Simulation summary

Hg4SSeTe2 [Aem2], -0.75% biaxial strain in the (001) plane / SevenNet-0 (machine-learned potential) / volume 33 Å³/atom